1. amorphous mixed oxide of indium, gallium and zinc in the atomic proportions 1:1:4, Zn atom (bonded to 4 O; 3.33 Å from the defect) at interstitial H (charge +1; as a hydroxyl; nearest metals Ga at 2.5 Å, Zn at 2.5 Å, Zn at 2.5 Å, Zn at 2.6 Å and Zn at 2.9 Å): LAK on r²SCAN geometries (remark: such values missed their lab check; a learned potential made the glass) quadrupole coupling C_Q of ⁶⁷Zn 31.9 MHz
2. amorphous In-Zn oxide (In:Zn = 1:2), Zn atom (bonded to 4 O; 3.78 Å from the defect) at an O vacancy (charge 0; the missing O was bonded to 2 In and 2 Zn; nearest metals Zn at 1.7 Å, In at 1.8 Å, In at 2.1 Å, Zn at 2.9 Å and Zn at 3.5 Å): HSE06 on r²SCAN geometries (remark: such values missed their lab check; a learned potential made the glass; it may ionize in a larger cell) quadrupole coupling C_Q of ⁶⁷Zn 19.2 MHz
3. amorphous InGaZnO4 generated with a cooling rate of 270 K/ps, Zn atom (bonded to 5 O; 2.80 Å from the defect) at interstitial H (charge +1; as a hydroxyl; nearest metals Ga at 2.5 Å, Ga at 2.6 Å, Ga at 2.7 Å, In at 2.8 Å and Zn at 2.8 Å): r²SCAN (remark: such values missed their lab check; a learned potential made the glass) quadrupole coupling C_Q of ⁶⁷Zn 18.1 MHz, field-gradient asymmetry η 0.48
4. amorphous mixed oxide of indium, gallium and zinc in the atomic proportions 4:2:3, Zn atom (bonded to 5 O; 3.97 Å from the defect) at interstitial H (charge -1; as H on metal; nearest metals In at 2.0 Å, In at 2.0 Å, In at 2.3 Å, Zn at 3.0 Å and Zn at 3.0 Å): LAK on r²SCAN geometries (remark: such values missed their lab check; a learned potential made the glass; usually not the lowest form at this charge; includes a lasting rearrangement of the glass) quadrupole coupling C_Q of ⁶⁷Zn -18.2 MHz
5. amorphous mixed oxide of indium, gallium and zinc in the atomic proportions 2:1:1, Zn atom (bonded to 4 O at 1.92 to 2.11 Å), pristine structure from quench run 7: r²SCAN with semicore states (remark: such values missed their lab check; a learned potential made the glass) quadrupole coupling C_Q of ⁶⁷Zn 22.8 MHz
6. amorphous ternary oxide containing indium and zinc in a mole ratio of 1 to 1, Zn atom (bonded to 4 O; 3.80 Å from the defect) at an O vacancy holding one H (charge +1; as H on metal; the missing O was bonded to 4 In; nearest metals In at 2.1 Å, In at 2.2 Å, In at 2.8 Å, Zn at 3.2 Å and In at 3.2 Å): HSE06 on r²SCAN geometries (remark: such values missed their lab check; a learned potential made the glass; includes a lasting rearrangement of the glass; the sign means little, as η is near 1) quadrupole coupling C_Q of ⁶⁷Zn 15.6 MHz
7. amorphous mixed oxide of indium, gallium and zinc in the atomic proportions 1:3:2, Zn atom (bonded to 4 O at 1.93 to 2.03 Å), pristine structure from quench run 5: HSE06 on r²SCAN geometries (remark: such values missed their lab check; a learned potential made the glass) quadrupole coupling C_Q of ⁶⁷Zn 18.5 MHz
8. amorphous mixed oxide of indium, gallium and zinc in the atomic proportions 1:1:2, Zn atom (bonded to 3 O and 1 H; to 4 O without the defect; 1.98 Å from the defect) at an O vacancy holding two H (charge +2; as one H on metal and a hydroxyl; the missing O was bonded to 1 In and 3 Zn; nearest metals Zn at 2.0 Å, Zn at 2.0 Å, In at 2.1 Å, Zn at 2.4 Å and Zn at 3.6 Å): LAK on r²SCAN geometries (remark: such values missed their lab check; a learned potential made the glass) quadrupole coupling C_Q of ⁶⁷Zn 39.0 MHz
9. amorphous In-Zn oxide (In:Zn = 2:1), Zn atom (bonded to 4 O; 3.04 Å from the defect) at an O vacancy holding one H (charge +1; as H on metal; the missing O was bonded to 2 In and 2 Zn; nearest metals In at 2.1 Å, Zn at 2.2 Å, Zn at 2.6 Å, In at 2.6 Å and Zn at 3.3 Å): r²SCAN (remark: such values missed their lab check; a learned potential made the glass; the sign means little, as η is near 1) quadrupole coupling C_Q of ⁶⁷Zn 22.6 MHz, field-gradient asymmetry η 0.96
10. amorphous mixed oxide of indium, gallium and zinc in the atomic proportions 3:1:2, Zn atom (bonded to 5 O; to 4 O without the defect; 3.53 Å from the defect) at interstitial H (charge -1; as a hydroxyl; nearest metals In at 2.4 Å, In at 2.5 Å, Ga at 2.6 Å, Zn at 2.7 Å and Zn at 2.8 Å): LAK on r²SCAN geometries (remark: such values missed their lab check; a learned potential made the glass; metals trap two of the electrons, and in HSE06 such forms are almost never as stable as charge +1) quadrupole coupling C_Q of ⁶⁷Zn 9.5 MHz
11. amorphous mixed oxide of indium, gallium and zinc in the atomic proportions 5:1:6, Zn atom (bonded to 4 O at 1.97 to 2.05 Å) (the lower in coupling of 2 such), pristine structure from quench run 1: HSE06 on r²SCAN geometries (remark: such values missed their lab check; a learned potential made the glass) quadrupole coupling C_Q of ⁶⁷Zn -19.2 MHz
12. amorphous ternary oxide containing indium and zinc in a mole ratio of 1 to 3, Zn atom (bonded to 3 O and 1 H; to 4 O without the defect; 1.66 Å from the defect) at an O vacancy holding one H (charge +1; as H on metal; the missing O was bonded to 1 In and 3 Zn; nearest metals Zn at 1.7 Å, In at 2.1 Å, Zn at 2.2 Å, Zn at 2.5 Å and Zn at 3.1 Å): r²SCAN (remark: such values missed their lab check; a learned potential made the glass) quadrupole coupling C_Q of ⁶⁷Zn 15.0 MHz, field-gradient asymmetry η 0.55
13. amorphous ternary oxide containing indium and zinc in a mole ratio of 1 to 5, Zn atom (bonded to 4 O; 3.12 Å from the defect) at an O vacancy holding one H (charge -1; as H on metal; the missing O was bonded to 4 Zn; nearest metals Zn at 1.8 Å, Zn at 1.9 Å, Zn at 2.1 Å, Zn at 2.7 Å and Zn at 3.1 Å): LAK on r²SCAN geometries (remark: such values missed their lab check; a learned potential made the glass; it may ionize in a larger cell; metals trap two of the electrons, and in HSE06 such forms are almost never as stable as charge +1) quadrupole coupling C_Q of ⁶⁷Zn 14.6 MHz
14. amorphous mixed oxide of indium, gallium and zinc in the atomic proportions 2:1:2, Zn atom (bonded to 4 O; 3.51 Å from the defect) at an O vacancy (charge 0; the missing O was bonded to 2 In and 2 Zn; nearest metals Zn at 1.6 Å, Zn at 1.7 Å, In at 1.9 Å, In at 2.6 Å and Ga at 3.4 Å): r²SCAN (remark: such values missed their lab check; a learned potential made the glass) quadrupole coupling C_Q of ⁶⁷Zn 17.3 MHz, field-gradient asymmetry η 0.75
15. amorphous mixed oxide of indium, gallium and zinc in the atomic proportions 1:3:6, Zn atom (bonded to 5 O at 1.95 to 2.31 Å), pristine structure from quench run 2: r²SCAN with semicore states (remark: such values missed their lab check; a learned potential made the glass; the sign means little, as η is near 1) quadrupole coupling C_Q of ⁶⁷Zn -12.3 MHz
16. amorphous mixed oxide of indium, gallium and zinc in the atomic proportions 2:2:1, Zn atom (bonded to 4 O at 1.86 to 2.15 Å), pristine structure from quench run 8: LAK on r²SCAN geometries (remark: such values missed their lab check; a learned potential made the glass) quadrupole coupling C_Q of ⁶⁷Zn 31.4 MHz